Simulation summary

[SevenNet-0 (machine-learned potential)] Ba2SiF8 (C2/m, #12): average volume per atom = 17.4 A^3/atom